Relaxed structures from a DFT study of Cl on S's site beside Cl on S's site across the layer in free-standing monolayer 2H-WS2

They can include metastable forms and reference structures, such as a clean host or a free molecule. Learned potentials proposed many of the starting structures, and made any amorphous part.

A slab (Cl2S70W36, charge +2), relaxed in r2SCAN+rVV10:
108
Lattice="19.0199 0 0 -9.5099 16.4717 0 0 0 19" pbc="T T F"
Cl -0.001 1.831 7.908
S 3.181 1.845 7.933
S 6.346 1.833 7.936
S 9.51 1.831 7.935
S 12.674 1.833 7.935
S 15.84 1.844 7.931
S -1.602 4.577 7.933
S 1.603 4.577 7.933
S 4.766 4.581 7.935
S 7.929 4.577 7.934
S 11.092 4.578 7.934
S 14.255 4.582 7.934
S -3.175 7.324 7.936
S 0 7.307 7.941
S 3.176 7.324 7.935
S 6.345 7.322 7.934
S 9.511 7.32 7.934
S 12.676 7.322 7.934
S -4.756 10.065 7.936
S -1.585 10.063 7.937
S 1.586 10.063 7.936
S 4.757 10.065 7.935
S 7.926 10.061 7.933
S 11.095 10.062 7.934
S -6.34 12.805 7.935
S -3.173 12.812 7.936
S 0 12.811 7.937
S 3.173 12.812 7.936
S 6.34 12.804 7.934
S 9.51 12.799 7.934
S -7.932 15.541 7.932
S 7.934 15.54 7.932
S -4.766 15.563 7.94
S -1.587 15.558 7.936
S 1.588 15.558 7.936
S 4.767 15.563 7.94
W 3.149 0.013 9.5
W 6.338 0.004 9.5
W 9.511 0.001 9.499
W 12.683 0.004 9.499
W 15.873 0.013 9.499
W 7.928 2.749 9.5
W 11.093 2.749 9.499
W 1.63 2.771 9.5
W 4.765 2.75 9.5
W 14.256 2.75 9.499
W 17.39 2.771 9.5
W 0 5.465 9.5
W 3.179 5.496 9.5
W 6.348 5.494 9.5
W 9.51 5.492 9.499
W 12.673 5.494 9.499
W 15.841 5.496 9.5
W -1.587 8.231 9.5
W 1.589 8.231 9.5
W 4.761 8.235 9.499
W 7.927 8.235 9.499
W 11.094 8.235 9.499
W 14.26 8.235 9.5
W -3.172 10.98 9.5
W 0 10.978 9.499
W 3.172 10.979 9.499
W 6.343 10.977 9.499
W 9.51 10.973 9.499
W 12.677 10.977 9.5
W -4.76 13.726 9.5
W -1.587 13.727 9.499
W 1.588 13.727 9.499
W 4.761 13.726 9.499
W 7.925 13.715 9.499
W 11.095 13.716 9.499
W 9.511 16.421 9.5
Cl 0 1.831 11.092
S 3.18 1.844 11.068
S 6.347 1.833 11.064
S 9.511 1.831 11.064
S 12.674 1.832 11.064
S 15.84 1.844 11.067
S -1.602 4.577 11.068
S 1.603 4.577 11.068
S 4.766 4.581 11.065
S 7.929 4.578 11.066
S 11.092 4.577 11.065
S 14.254 4.581 11.065
S -3.175 7.325 11.064
S 0.001 7.308 11.059
S 3.176 7.325 11.064
S 6.345 7.322 11.065
S 9.51 7.32 11.065
S 12.676 7.322 11.065
S -4.756 10.065 11.064
S -1.585 10.063 11.063
S 1.586 10.063 11.063
S 4.757 10.065 11.063
S 7.926 10.062 11.065
S 11.095 10.062 11.065
S -6.34 12.805 11.064
S -3.173 12.812 11.063
S 0 12.811 11.062
S 3.173 12.812 11.062
S 6.34 12.804 11.063
S 9.51 12.799 11.065
S -7.931 15.541 11.067
S 7.933 15.54 11.066
S -4.766 15.563 11.059
S -1.587 15.558 11.063
S 1.588 15.558 11.062
S 4.767 15.563 11.058

A slab (Cl2S70W36), relaxed in r2SCAN+rVV10:
108
Lattice="19.0199 0 0 -9.5099 16.4717 0 0 0 19" pbc="T T F"
Cl 0 1.83 7.571
S 6.333 1.832 7.933
S 9.51 1.829 7.938
S 12.687 1.832 7.934
S 4.769 4.582 7.932
S 7.928 4.574 7.937
S 11.092 4.574 7.937
S 14.252 4.582 7.933
S -3.168 7.313 7.934
S 0 7.29 7.939
S 3.169 7.313 7.934
S 6.341 7.323 7.937
S 9.51 7.32 7.937
S 12.679 7.323 7.937
S -4.755 10.065 7.938
S -1.584 10.057 7.941
S 1.585 10.057 7.941
S 4.755 10.065 7.938
S 7.923 10.063 7.937
S 11.097 10.063 7.937
S -6.345 12.816 7.934
S -3.177 12.815 7.941
S 0 12.811 7.939
S 3.178 12.815 7.941
S 6.346 12.816 7.934
S 9.51 12.795 7.933
S -4.781 15.571 7.938
S -1.592 15.56 7.941
S 1.593 15.56 7.941
S 4.782 15.571 7.939
S 3.129 1.865 7.958
S 15.892 1.865 7.959
S -1.595 4.521 7.958
S 1.595 4.521 7.958
S -7.976 15.574 7.958
S 7.977 15.574 7.959
W 3.141 0.016 9.5
W 6.324 0.006 9.5
W 9.51 0.002 9.5
W 12.696 0.006 9.501
W 15.88 0.016 9.501
W 0.001 0.153 9.501
W -1.452 2.668 9.501
W 1.452 2.667 9.501
W 7.922 2.742 9.5
W 11.098 2.742 9.501
W 4.768 2.769 9.5
W 14.252 2.769 9.501
W 0 5.456 9.501
W 3.198 5.489 9.501
W 6.346 5.493 9.5
W 9.51 5.49 9.5
W 12.675 5.493 9.501
W 15.822 5.489 9.501
W -4.751 8.234 9.5
W -1.582 8.218 9.5
W 1.583 8.218 9.5
W 4.752 8.234 9.5
W 7.925 8.235 9.5
W 11.095 8.235 9.5
W -6.339 10.985 9.5
W -3.172 10.979 9.5
W 0 10.977 9.5
W 3.172 10.979 9.501
W 6.34 10.984 9.501
W 9.51 10.974 9.501
W -4.768 13.736 9.5
W -1.588 13.728 9.5
W 1.589 13.728 9.501
W 4.769 13.736 9.501
W 7.94 13.702 9.501
W 11.08 13.702 9.501
S 3.129 1.865 11.043
S 15.892 1.865 11.044
S -1.595 4.521 11.043
S 1.596 4.521 11.043
S -7.976 15.574 11.043
S 7.977 15.574 11.044
S 6.333 1.832 11.067
S 9.51 1.83 11.063
S 12.687 1.832 11.068
S 4.769 4.582 11.069
S 7.928 4.574 11.063
S 11.092 4.574 11.064
S 14.252 4.583 11.069
S -3.168 7.313 11.067
S 0 7.29 11.062
S 3.169 7.313 11.067
S 6.341 7.323 11.063
S 9.51 7.32 11.063
S 12.679 7.323 11.064
S -4.755 10.065 11.063
S -1.584 10.057 11.06
S 1.585 10.057 11.06
S 4.755 10.065 11.063
S 7.923 10.063 11.064
S 11.097 10.063 11.063
S -6.345 12.815 11.067
S -3.177 12.815 11.059
S 0 12.811 11.061
S 3.177 12.815 11.06
S 6.346 12.815 11.068
S 9.51 12.795 11.069
S -4.781 15.571 11.062
S -1.592 15.56 11.06
S 1.593 15.56 11.06
S 4.782 15.571 11.063
Cl 0 1.83 11.429

A slab (Cl2S70W36), relaxed in r2SCAN+rVV10:
108
Lattice="19.0199 0 0 -9.5099 16.4717 0 0 0 19" pbc="T T F"
Cl -0.004 1.827 7.572
S 6.332 1.831 7.933
S 9.509 1.829 7.938
S 12.686 1.831 7.934
S 4.768 4.582 7.931
S 7.927 4.573 7.937
S 11.091 4.573 7.938
S 14.25 4.581 7.933
S -3.17 7.312 7.934
S -0.001 7.289 7.938
S 3.167 7.312 7.933
S 6.34 7.322 7.937
S 9.509 7.319 7.938
S 12.678 7.322 7.938
S -4.756 10.064 7.939
S -1.586 10.056 7.941
S 1.583 10.056 7.941
S 4.754 10.065 7.938
S 7.922 10.062 7.938
S 11.096 10.062 7.938
S -6.347 12.814 7.934
S -3.178 12.814 7.941
S -0.001 12.81 7.94
S 3.176 12.814 7.942
S 6.344 12.814 7.934
S 9.508 12.794 7.933
S -4.782 15.57 7.938
S -1.594 15.559 7.941
S 1.592 15.559 7.942
S 4.78 15.57 7.939
S 3.127 1.864 7.957
S 15.89 1.864 7.959
S -1.596 4.52 7.958
S 1.593 4.52 7.957
S -7.978 15.573 7.958
S 7.975 15.573 7.959
W 3.139 0.016 9.5
W 6.323 0.005 9.5
W 9.509 0.001 9.501
W 12.694 0.005 9.501
W 15.878 0.015 9.501
W -0.001 0.152 9.501
W -1.453 2.667 9.501
W 1.449 2.666 9.499
W 7.92 2.741 9.5
W 11.097 2.741 9.501
W 4.766 2.768 9.499
W 14.251 2.768 9.501
W -0.001 5.455 9.5
W 3.197 5.487 9.499
W 6.344 5.492 9.5
W 9.509 5.489 9.501
W 12.673 5.492 9.501
W 15.821 5.487 9.501
W -4.752 8.232 9.501
W -1.584 8.217 9.501
W 1.581 8.217 9.5
W 4.75 8.232 9.5
W 7.924 8.234 9.501
W 11.094 8.234 9.501
W -6.341 10.984 9.501
W -3.173 10.978 9.501
W -0.001 10.975 9.501
W 3.171 10.978 9.501
W 6.338 10.983 9.501
W 9.509 10.973 9.501
W -4.77 13.735 9.501
W -1.59 13.727 9.501
W 1.587 13.727 9.501
W 4.767 13.735 9.501
W 7.939 13.701 9.501
W 11.078 13.702 9.501
S 3.127 1.865 11.042
S 15.89 1.864 11.044
S -1.596 4.52 11.044
S 1.594 4.519 11.042
S -7.977 15.574 11.044
S 7.975 15.573 11.044
S 6.331 1.831 11.067
S 9.508 1.829 11.063
S 12.685 1.831 11.068
S 4.767 4.581 11.068
S 7.926 4.573 11.064
S 11.091 4.573 11.064
S 14.251 4.581 11.069
S -3.17 7.312 11.068
S -0.001 7.288 11.062
S 3.167 7.311 11.067
S 6.339 7.322 11.064
S 9.509 7.319 11.064
S 12.678 7.322 11.064
S -4.756 10.064 11.063
S -1.586 10.056 11.06
S 1.583 10.055 11.06
S 4.754 10.064 11.063
S 7.922 10.062 11.064
S 11.096 10.062 11.064
S -6.347 12.815 11.068
S -3.179 12.814 11.06
S -0.001 12.809 11.062
S 3.176 12.814 11.06
S 6.344 12.814 11.068
S 9.509 12.795 11.069
S -4.783 15.57 11.062
S -1.594 15.559 11.06
S 1.591 15.559 11.06
S 4.78 15.57 11.063
Cl -0.002 1.828 11.428

A slab (Cl2S70W36, net moment 2 μB), relaxed in r2SCAN+rVV10:
108
Lattice="19.0199 0 0 -9.5099 16.4717 0 0 0 19" pbc="T T F"
Cl -0.003 1.832 7.651
S 3.171 1.843 7.924
S 6.34 1.831 7.936
S 9.509 1.83 7.938
S 12.678 1.831 7.936
S 15.846 1.845 7.924
S 4.763 4.58 7.935
S 7.927 4.577 7.936
S 11.091 4.577 7.937
S 14.254 4.581 7.935
S -3.171 7.317 7.933
S -0.001 7.285 7.942
S 3.168 7.316 7.933
S 6.341 7.324 7.937
S 9.509 7.324 7.938
S 12.677 7.324 7.938
S -4.756 10.066 7.939
S -1.585 10.055 7.94
S 1.582 10.055 7.939
S 4.754 10.066 7.938
S 7.923 10.069 7.938
S 11.095 10.069 7.938
S -6.341 12.817 7.935
S -3.173 12.811 7.94
S -0.001 12.807 7.94
S 3.171 12.811 7.939
S 6.34 12.817 7.934
S 9.509 12.812 7.937
S -4.769 15.564 7.939
S -1.589 15.556 7.94
S 1.587 15.556 7.939
S 4.768 15.565 7.939
S -1.606 4.529 7.957
S 1.603 4.526 7.959
S -7.957 15.574 7.952
S 7.956 15.574 7.951
W 3.158 0.023 9.501
W 6.333 0.002 9.501
W 9.509 0 9.501
W 12.685 0.002 9.5
W 15.862 0.025 9.499
W -0.001 0.118 9.5
W 1.574 2.656 9.5
W 7.924 2.746 9.5
W 11.094 2.746 9.5
W 17.445 2.661 9.498
W 4.761 2.753 9.5
W 14.256 2.754 9.5
W -0.002 5.444 9.499
W 3.187 5.492 9.499
W 6.345 5.493 9.5
W 9.509 5.492 9.501
W 12.673 5.493 9.5
W 15.83 5.493 9.499
W -4.754 8.234 9.501
W -1.584 8.219 9.5
W 1.582 8.219 9.5
W 4.752 8.234 9.5
W 7.924 8.239 9.5
W 11.094 8.239 9.501
W -6.34 10.987 9.501
W -3.17 10.977 9.501
W -0.001 10.974 9.501
W 3.168 10.977 9.5
W 6.338 10.987 9.5
W 9.509 10.984 9.501
W -4.761 13.731 9.501
W -1.587 13.725 9.501
W 1.585 13.725 9.501
W 4.76 13.731 9.5
W 7.927 13.718 9.5
W 11.091 13.718 9.501
S -1.605 4.527 11.04
S 1.602 4.527 11.04
S -7.957 15.574 11.05
S 7.956 15.575 11.049
S 3.171 1.844 11.075
S 6.339 1.831 11.064
S 9.509 1.83 11.063
S 12.679 1.831 11.064
S 15.848 1.845 11.074
S 4.763 4.58 11.064
S 7.926 4.577 11.064
S 11.091 4.577 11.064
S 14.255 4.58 11.064
S -3.17 7.316 11.067
S -0.001 7.284 11.057
S 3.168 7.316 11.066
S 6.34 7.323 11.063
S 9.509 7.323 11.063
S 12.677 7.324 11.063
S -4.756 10.066 11.063
S -1.584 10.054 11.062
S 1.583 10.054 11.061
S 4.754 10.066 11.062
S 7.923 10.069 11.063
S 11.094 10.069 11.064
S -6.342 12.817 11.067
S -3.173 12.811 11.062
S -0.001 12.807 11.062
S 3.171 12.811 11.061
S 6.34 12.817 11.066
S 9.509 12.812 11.064
S -4.769 15.565 11.062
S -1.589 15.557 11.062
S 1.588 15.557 11.062
S 4.769 15.566 11.061
Cl 0.001 1.832 11.349

A slab (Cl2S70W36, charge +1, net moment 1 μB), relaxed in r2SCAN+rVV10:
108
Lattice="19.0199 0 0 -9.5099 16.4717 0 0 0 19" pbc="T T F"
Cl 0.001 1.834 7.883
S 3.196 1.835 7.913
S 6.348 1.831 7.937
S 9.51 1.829 7.936
S 12.671 1.831 7.937
S 15.823 1.835 7.913
S -1.606 4.573 7.939
S 1.606 4.574 7.939
S 4.766 4.579 7.936
S 7.929 4.576 7.935
S 11.091 4.576 7.935
S 14.254 4.579 7.937
S -3.175 7.322 7.936
S 0 7.304 7.942
S 3.175 7.322 7.937
S 6.344 7.322 7.936
S 9.51 7.322 7.936
S 12.676 7.322 7.936
S -4.757 10.066 7.937
S -1.585 10.061 7.938
S 1.585 10.061 7.938
S 4.756 10.066 7.937
S 7.925 10.066 7.936
S 11.094 10.066 7.936
S -6.339 12.809 7.937
S -3.171 12.811 7.937
S 0 12.809 7.938
S 3.171 12.811 7.937
S 6.339 12.809 7.937
S 9.51 12.808 7.937
S -7.929 15.549 7.932
S 7.929 15.549 7.932
S -4.761 15.561 7.942
S -1.586 15.555 7.937
S 1.585 15.555 7.937
S 4.762 15.562 7.942
W 3.157 0.017 9.5
W 6.341 0.002 9.5
W 9.51 -0.001 9.5
W 12.678 0.002 9.5
W 15.863 0.018 9.5
W 1.679 2.743 9.5
W 4.762 2.741 9.5
W 7.93 2.748 9.5
W 11.09 2.748 9.5
W 14.257 2.742 9.5
W 17.34 2.744 9.501
W 0 5.466 9.5
W 3.182 5.493 9.5
W 6.348 5.492 9.5
W 9.51 5.492 9.5
W 12.672 5.492 9.5
W 15.838 5.493 9.5
W -1.586 8.23 9.5
W 1.585 8.23 9.5
W 4.759 8.236 9.5
W 7.926 8.237 9.5
W 11.093 8.237 9.5
W 14.26 8.236 9.5
W -3.171 10.979 9.5
W 0 10.977 9.5
W 3.171 10.979 9.5
W 6.342 10.98 9.5
W 9.51 10.979 9.5
W 12.677 10.98 9.5
W -7.924 13.725 9.5
W -4.757 13.727 9.5
W -1.586 13.725 9.5
W 1.586 13.725 9.5
W 4.757 13.727 9.5
W 7.924 13.725 9.5
W 9.511 16.433 9.5
Cl 0 1.834 11.117
S 3.196 1.835 11.088
S 6.348 1.831 11.063
S 9.51 1.829 11.064
S 12.671 1.831 11.063
S 15.823 1.836 11.088
S -1.606 4.574 11.061
S 1.606 4.574 11.061
S 4.766 4.579 11.064
S 7.929 4.576 11.065
S 11.091 4.577 11.065
S 14.254 4.579 11.064
S -3.176 7.322 11.064
S 0 7.304 11.058
S 3.175 7.322 11.064
S 6.344 7.322 11.064
S 9.51 7.322 11.064
S 12.676 7.322 11.064
S -4.757 10.066 11.063
S -1.585 10.061 11.063
S 1.585 10.061 11.063
S 4.756 10.066 11.063
S 7.925 10.066 11.064
S 11.094 10.066 11.065
S -6.339 12.809 11.064
S -3.171 12.811 11.063
S 0 12.809 11.062
S 3.171 12.811 11.063
S 6.339 12.809 11.064
S 9.51 12.808 11.063
S -7.928 15.549 11.069
S 7.929 15.549 11.068
S -4.761 15.561 11.059
S -1.586 15.555 11.064
S 1.585 15.555 11.064
S 4.762 15.562 11.059

A slab (Cl2S70W36, charge +1, net moment 1 μB), relaxed in r2SCAN+rVV10:
108
Lattice="19.0199 0 0 -9.5099 16.4717 0 0 0 19" pbc="T T F"
Cl 0.008 1.829 7.714
S 6.339 1.832 7.935
S 9.511 1.831 7.937
S 12.683 1.832 7.935
S 3.152 1.852 7.946
S 15.871 1.853 7.946
S -1.595 4.545 7.946
S 1.594 4.548 7.945
S 4.763 4.579 7.932
S 7.927 4.576 7.935
S 11.093 4.576 7.935
S 14.256 4.58 7.933
S -3.17 7.318 7.935
S 0 7.3 7.938
S 3.171 7.317 7.935
S 6.342 7.322 7.936
S 9.51 7.321 7.936
S 12.678 7.322 7.935
S -4.755 10.065 7.937
S -1.584 10.06 7.938
S 1.586 10.06 7.939
S 4.757 10.065 7.937
S 7.925 10.064 7.936
S 11.096 10.064 7.936
S -6.342 12.811 7.935
S -3.174 12.814 7.938
S 0.001 12.811 7.938
S 3.176 12.814 7.939
S 6.344 12.813 7.936
S 9.511 12.802 7.933
S -7.954 15.561 7.946
S -4.772 15.566 7.938
S -1.589 15.559 7.938
S 1.591 15.559 7.939
S 4.774 15.567 7.938
S 7.954 15.563 7.945
W 3.147 0.013 9.5
W 6.331 0.004 9.5
W 9.511 0.002 9.5
W 12.69 0.005 9.5
W 15.875 0.015 9.5
W -0.001 0.069 9.5
W -1.522 2.708 9.5
W 1.526 2.712 9.5
W 7.925 2.746 9.5
W 11.097 2.746 9.5
W 4.763 2.758 9.499
W 14.258 2.76 9.5
W -0.001 5.462 9.5
W 3.185 5.489 9.5
W 6.344 5.492 9.5
W 9.51 5.491 9.5
W 12.676 5.493 9.5
W 15.834 5.491 9.5
W -4.755 8.234 9.5
W -1.584 8.225 9.5
W 1.584 8.225 9.5
W 4.756 8.234 9.5
W 7.926 8.235 9.5
W 11.095 8.235 9.5
W -6.341 10.981 9.5
W -3.171 10.98 9.5
W 0.001 10.978 9.5
W 3.173 10.98 9.5
W 6.342 10.982 9.5
W 9.51 10.977 9.5
W -4.763 13.732 9.5
W -1.587 13.727 9.5
W 1.588 13.728 9.5
W 4.765 13.733 9.5
W 7.935 13.714 9.5
W 11.088 13.712 9.5
S 6.339 1.832 11.064
S 9.511 1.831 11.063
S 12.683 1.832 11.065
S 3.152 1.852 11.053
S 15.871 1.854 11.054
S -1.595 4.546 11.053
S 1.594 4.548 11.054
S 4.763 4.579 11.067
S 7.927 4.576 11.064
S 11.093 4.576 11.064
S 14.256 4.581 11.067
S -3.17 7.318 11.065
S 0 7.3 11.061
S 3.171 7.317 11.064
S 6.342 7.322 11.064
S 9.51 7.32 11.064
S 12.678 7.322 11.064
S -4.755 10.065 11.063
S -1.584 10.06 11.061
S 1.585 10.06 11.061
S 4.756 10.065 11.063
S 7.925 10.064 11.064
S 11.096 10.064 11.064
S -6.342 12.811 11.065
S -3.174 12.814 11.061
S 0.001 12.811 11.061
S 3.175 12.814 11.061
S 6.344 12.812 11.064
S 9.511 12.801 11.067
S -7.954 15.562 11.053
S -4.772 15.566 11.061
S -1.589 15.559 11.061
S 1.59 15.559 11.061
S 4.774 15.567 11.061
S 7.954 15.563 11.055
Cl 0.008 1.829 11.286

A slab (Cl2S70W36, charge +2), relaxed in HSE06:
108
Lattice="18.9535 0 0 -9.4768 16.4142 0 0 0 19" pbc="T T F"
Cl 0 1.824 7.917
S 3.17 1.837 7.936
S 6.325 1.826 7.938
S 9.478 1.825 7.939
S 12.63 1.825 7.941
S 15.784 1.837 7.939
S -1.597 4.561 7.937
S 1.597 4.562 7.936
S 4.748 4.565 7.937
S 7.901 4.562 7.937
S 11.054 4.561 7.938
S 14.205 4.564 7.939
S -3.164 7.299 7.939
S 0 7.283 7.943
S 3.164 7.3 7.938
S 6.322 7.297 7.937
S 9.477 7.295 7.938
S 12.632 7.296 7.938
S -4.739 10.03 7.938
S -1.579 10.029 7.939
S 1.58 10.029 7.94
S 4.74 10.031 7.94
S 7.897 10.027 7.938
S 11.056 10.027 7.938
S -6.317 12.76 7.938
S -3.161 12.768 7.939
S 0.001 12.767 7.941
S 3.162 12.768 7.942
S 6.316 12.76 7.941
S 9.476 12.755 7.939
S -7.904 15.485 7.937
S -4.748 15.508 7.943
S -1.58 15.504 7.939
S 1.582 15.504 7.941
S 4.749 15.508 7.947
S 7.904 15.485 7.938
W 3.139 0.012 9.498
W 6.316 0.004 9.498
W 9.477 0.001 9.499
W 12.638 0.004 9.501
W 15.816 0.012 9.502
W 4.748 2.74 9.497
W 7.9 2.739 9.498
W 11.054 2.739 9.5
W 14.206 2.74 9.501
W 1.621 2.759 9.499
W 17.333 2.759 9.501
W 0 5.447 9.499
W 3.167 5.477 9.498
W 6.324 5.475 9.497
W 9.477 5.473 9.498
W 12.63 5.475 9.499
W 15.786 5.477 9.5
W -1.582 8.203 9.498
W 1.582 8.203 9.498
W 4.743 8.207 9.498
W 7.899 8.206 9.498
W 11.055 8.206 9.498
W 14.211 8.207 9.498
W -3.16 10.942 9.497
W 0 10.941 9.498
W 3.16 10.942 9.499
W 6.32 10.939 9.5
W 9.477 10.936 9.499
W 12.634 10.939 9.498
W -4.743 13.678 9.498
W -1.581 13.68 9.498
W 1.582 13.68 9.5
W 4.743 13.678 9.501
W 7.896 13.668 9.501
W 11.057 13.668 9.499
W 9.477 16.366 9.5
Cl 0.001 1.823 11.083
S 3.171 1.838 11.061
S 6.325 1.826 11.057
S 9.476 1.825 11.058
S 12.628 1.826 11.061
S 15.784 1.838 11.064
S -1.597 4.562 11.063
S 1.597 4.562 11.061
S 4.749 4.565 11.058
S 7.9 4.562 11.059
S 11.053 4.562 11.06
S 14.205 4.566 11.061
S -3.164 7.301 11.058
S 0 7.284 11.053
S 3.164 7.299 11.058
S 6.321 7.296 11.059
S 9.477 7.295 11.059
S 12.632 7.297 11.059
S -4.739 10.03 11.057
S -1.58 10.029 11.056
S 1.579 10.028 11.057
S 4.739 10.029 11.059
S 7.898 10.026 11.06
S 11.056 10.027 11.059
S -6.316 12.759 11.058
S -3.161 12.767 11.056
S -0.001 12.766 11.056
S 3.16 12.767 11.059
S 6.317 12.759 11.061
S 9.477 12.754 11.061
S -7.903 15.485 11.062
S -4.748 15.508 11.053
S -1.582 15.504 11.057
S 1.58 15.503 11.059
S 4.748 15.508 11.057
S 7.905 15.485 11.064

A slab (Cl2S70W36, charge +1, net moment 1 μB), relaxed in HSE06:
108
Lattice="18.9535 0 0 -9.4768 16.4142 0 0 0 19" pbc="T T F"
Cl 0.001 1.836 7.894
S 3.19 1.826 7.916
S 6.329 1.823 7.941
S 9.477 1.822 7.941
S 12.625 1.823 7.941
S 15.762 1.826 7.915
S -1.599 4.562 7.946
S 1.6 4.563 7.945
S 4.75 4.562 7.941
S 7.902 4.56 7.94
S 11.052 4.56 7.94
S 14.204 4.562 7.941
S -3.165 7.297 7.941
S 0 7.283 7.946
S 3.165 7.298 7.941
S 6.322 7.296 7.941
S 9.477 7.297 7.941
S 12.632 7.296 7.941
S -4.74 10.031 7.941
S -1.58 10.027 7.942
S 1.58 10.027 7.942
S 4.74 10.031 7.941
S 7.898 10.031 7.94
S 11.056 10.031 7.94
S -6.317 12.765 7.941
S -3.16 12.766 7.942
S 0 12.764 7.942
S 3.16 12.766 7.942
S 6.317 12.765 7.941
S 9.477 12.763 7.941
S -7.902 15.495 7.939
S -4.743 15.505 7.946
S -1.579 15.5 7.941
S 1.579 15.5 7.941
S 4.743 15.505 7.946
S 7.902 15.495 7.939
W 3.148 0.014 9.5
W 6.321 0.001 9.5
W 12.633 0.001 9.5
W 15.805 0.014 9.5
W 1.68 2.733 9.5
W 4.748 2.73 9.5
W 7.903 2.737 9.5
W 11.051 2.737 9.5
W 14.206 2.73 9.5
W 17.272 2.731 9.5
W 0.001 5.455 9.5
W 3.173 5.476 9.5
W 6.326 5.472 9.5
W 9.477 5.473 9.5
W 12.628 5.472 9.5
W 15.782 5.476 9.5
W -1.581 8.202 9.5
W 1.581 8.202 9.5
W 4.743 8.208 9.5
W 7.899 8.209 9.5
W 11.055 8.208 9.5
W 14.211 8.208 9.5
W -3.16 10.941 9.5
W 0 10.939 9.5
W 3.16 10.941 9.5
W 6.32 10.942 9.5
W 9.477 10.941 9.5
W 12.634 10.942 9.5
W -7.896 13.677 9.5
W -4.74 13.678 9.5
W -1.58 13.677 9.5
W 1.58 13.677 9.5
W 4.74 13.678 9.5
W 7.896 13.677 9.5
W 0 16.412 9.5
W 9.477 16.383 9.5
Cl 0.001 1.836 11.106
S 3.19 1.826 11.084
S 6.329 1.823 11.059
S 9.477 1.822 11.06
S 12.625 1.823 11.059
S 15.762 1.826 11.085
S -1.599 4.562 11.054
S 1.6 4.563 11.055
S 4.75 4.562 11.059
S 7.902 4.56 11.06
S 11.052 4.56 11.06
S 14.204 4.562 11.059
S -3.165 7.297 11.059
S 0 7.283 11.054
S 3.165 7.298 11.059
S 6.322 7.296 11.059
S 9.477 7.296 11.059
S 12.632 7.296 11.059
S -4.74 10.031 11.059
S -1.58 10.027 11.058
S 1.58 10.027 11.058
S 4.74 10.031 11.059
S 7.898 10.031 11.06
S 11.056 10.031 11.06
S -6.317 12.765 11.059
S -3.16 12.766 11.059
S 0 12.764 11.058
S 3.16 12.766 11.059
S 6.317 12.765 11.059
S 9.477 12.763 11.059
S -7.902 15.495 11.061
S -4.743 15.505 11.054
S -1.579 15.5 11.059
S 1.579 15.5 11.059
S 4.743 15.505 11.055
S 7.902 15.495 11.061

A slab (Cl2S70W36, charge +1, net moment 1 μB), relaxed in HSE06:
108
Lattice="18.9535 0 0 -9.4768 16.4142 0 0 0 19" pbc="T T F"
Cl 0 1.836 7.894
S 3.191 1.827 7.916
S 6.328 1.824 7.941
S 9.477 1.822 7.941
S 12.625 1.824 7.942
S 15.761 1.826 7.915
S -1.6 4.562 7.946
S 1.6 4.563 7.945
S 4.75 4.563 7.941
S 7.902 4.561 7.94
S 11.052 4.561 7.94
S 14.204 4.563 7.942
S -3.165 7.297 7.941
S 0 7.283 7.946
S 3.165 7.298 7.941
S 6.322 7.297 7.941
S 9.477 7.297 7.941
S 12.632 7.297 7.941
S -4.74 10.031 7.942
S -1.58 10.027 7.942
S 1.58 10.027 7.942
S 4.74 10.032 7.942
S 7.898 10.031 7.941
S 11.055 10.031 7.941
S -6.317 12.765 7.941
S -3.16 12.766 7.942
S 0 12.764 7.942
S 3.16 12.766 7.942
S 6.317 12.765 7.941
S 9.477 12.764 7.941
S -7.902 15.496 7.939
S -4.743 15.506 7.946
S -1.58 15.5 7.941
S 1.579 15.5 7.941
S 4.742 15.505 7.946
S 7.902 15.496 7.939
W 3.148 0.014 9.5
W 6.32 0.001 9.5
W 9.476 -0.002 9.5
W 12.632 0.001 9.5
W 15.804 0.014 9.5
W 1.681 2.733 9.5
W 4.748 2.731 9.5
W 7.902 2.738 9.5
W 11.051 2.738 9.501
W 14.205 2.73 9.501
W 17.271 2.73 9.5
W 0.001 5.455 9.5
W 3.172 5.476 9.5
W 6.326 5.473 9.5
W 9.477 5.473 9.5
W 12.628 5.473 9.501
W 15.781 5.476 9.501
W -1.581 8.202 9.5
W 1.581 8.203 9.5
W 4.743 8.208 9.5
W 7.899 8.209 9.5
W 11.055 8.209 9.5
W 14.211 8.208 9.501
W -3.16 10.942 9.5
W 0 10.939 9.5
W 3.16 10.942 9.5
W 6.32 10.943 9.5
W 9.477 10.942 9.5
W 12.633 10.943 9.5
W -7.896 13.678 9.5
W -4.74 13.678 9.5
W -1.581 13.677 9.5
W 1.58 13.677 9.5
W 4.74 13.678 9.5
W 7.896 13.678 9.5
W 9.477 16.384 9.5
Cl 0.001 1.836 11.106
S 3.191 1.826 11.085
S 6.328 1.824 11.059
S 9.476 1.822 11.06
S 12.625 1.824 11.059
S 15.762 1.826 11.086
S -1.599 4.562 11.055
S 1.6 4.563 11.055
S 4.75 4.563 11.059
S 7.901 4.561 11.061
S 11.052 4.561 11.061
S 14.204 4.563 11.06
S -3.165 7.298 11.06
S 0 7.283 11.055
S 3.165 7.298 11.059
S 6.322 7.297 11.059
S 9.477 7.297 11.06
S 12.632 7.297 11.06
S -4.74 10.032 11.059
S -1.58 10.027 11.059
S 1.58 10.027 11.059
S 4.74 10.032 11.059
S 7.898 10.031 11.06
S 11.055 10.031 11.06
S -6.317 12.765 11.059
S -3.16 12.766 11.059
S 0 12.764 11.058
S 3.16 12.766 11.059
S 6.317 12.765 11.059
S 9.477 12.764 11.059
S -7.902 15.496 11.062
S -4.743 15.506 11.055
S -1.58 15.5 11.059
S 1.579 15.5 11.059
S 4.742 15.505 11.055
S 7.902 15.496 11.062
